DFT results

[r²SCAN] Rb2Sc4O7 in P-31m: shear modulus G = 52 GPa, tensile modulus = 134 GPa
[r²SCAN] YCuSb2 in P4/nmm: shear modulus G = 29 GPa, tensile modulus = 77 GPa
[r²SCAN+rVV10] La4Al3O10 in I4/mmm: shear modulus G = 115 GPa, tensile modulus = 290 GPa
[r²SCAN+rVV10] CdSc2O4 in Fd-3m: shear modulus G = 58 GPa, tensile modulus = 156 GPa
[r²SCAN+rVV10] RbTbZnTe3 in Cmcm: shear modulus G = 13 GPa, tensile modulus = 33 GPa
[r²SCAN+rVV10] KCaAg2Te4 in I4mm: shear modulus G = 17 GPa, tensile modulus = 44 GPa
[r²SCAN+rVV10] Sr3Ga3Al in Imm2: shear modulus G = 24 GPa, tensile modulus = 59 GPa
[r²SCAN] Co2Si in Pnma: shear modulus G = 117 GPa, tensile modulus = 302 GPa; vs measured: Young's modulus = 150 GPa
[r²SCAN] Zr2Ta2C3 in R-3m: shear modulus G = 170 GPa, tensile modulus = 413 GPa
[r²SCAN] Ti4WC5 in C2/m: shear modulus G = 218 GPa, tensile modulus = 523 GPa
[r²SCAN] Zr2Al4C5 in R-3m: shear modulus G = 138.1 GPa, tensile modulus = 335 GPa
[r²SCAN] gamma-Fe23C6: shear modulus G = 89 GPa, tensile modulus = 236 GPa
[r²SCAN+U] FeUO4 in Pca21: shear modulus G = 53 GPa, tensile modulus = 141 GPa
[r²SCAN+rVV10] LiGe3SbTe5 in R3m: shear modulus G = 21 GPa, tensile modulus = 53 GPa
[r²SCAN+rVV10] ScInS3 in R-3: shear modulus G = 32 GPa, tensile modulus = 86 GPa
[r²SCAN] Sc2Zr3C4 in C2/m: shear modulus G = 119 GPa, tensile modulus = 285 GPa
[r²SCAN+rVV10] KIr2Sb2 in I4/mmm: shear modulus G = 29 GPa, tensile modulus = 74 GPa
[PBEsol] V3CP in Cmcm: shear modulus G = 127 GPa, tensile modulus = 325 GPa
[r²SCAN] ZrPdSn in F-43m: shear modulus G = 62 GPa, tensile modulus = 160 GPa
[r²SCAN] CeRuC2 in Cmcm: shear modulus G = 92 GPa, tensile modulus = 236 GPa
[PBEsol] Sc2WC2 in C2/m: shear modulus G = 100 GPa, tensile modulus = 248 GPa
[r²SCAN] Mn12Ru17 in I-43m: shear modulus G = 75 GPa, tensile modulus = 199 GPa
[r²SCAN] RbSn3 in P6_3/mmc: shear modulus G = 6 GPa, tensile modulus = 16 GPa
[r²SCAN+rVV10] CrPSe3 in C2/m: shear modulus G = 18 GPa, tensile modulus = 46 GPa
[r²SCAN] Ba2Zn2Sb2O in P6_3/mmc: shear modulus G = 33 GPa, tensile modulus = 81 GPa
[r²SCAN+rVV10] LiSrSb2 in Pnma: shear modulus G = 22 GPa, tensile modulus = 55 GPa
[r²SCAN] ordered Mg0.5Hg0.5Te in R3m: shear modulus G = 14 GPa, tensile modulus = 36 GPa
[r²SCAN] Ti3Se4 in C2/m: shear modulus G = 43 GPa, tensile modulus = 107 GPa
[r²SCAN] LaAu8Bi3 in R3m: shear modulus G = 20 GPa, tensile modulus = 57 GPa
[LDA] Cu7Zn9 in Pm-3m: shear modulus G = 34 GPa, tensile modulus = 95 GPa
[r²SCAN] LiCaSn in P-6m2: shear modulus G = 28 GPa, tensile modulus = 67 GPa
[r²SCAN] Y2Mg3In3 in Pmmm: shear modulus G = 38 GPa, tensile modulus = 92 GPa